Calculated properties

crystal & case & theory & remark & average a-axis dynamical effective charge of yttrium [e] & average Born effective charge of Y along the b axis [e] & mean Z*_cc(Y) [e] & average a-axis dynamical effective charge of niobium [e] & average Born effective charge of Nb along the b axis [e] & mean Z*_cc(Nb) [e] \\
\hline
perovskite SrTiO3 supercell of 4 formula units with 1 Ti replaced by Y and another 1 by Nb & lowest arrangement found, stress-free, space group P1, pseudocubic axes a ≤ b ≤ c & PBEsol on r²SCAN+rVV10 geometries & not checked against measurements & 4.66 & 4.67 & 4.83 & 6.79 & 6.83 & 6.98 \\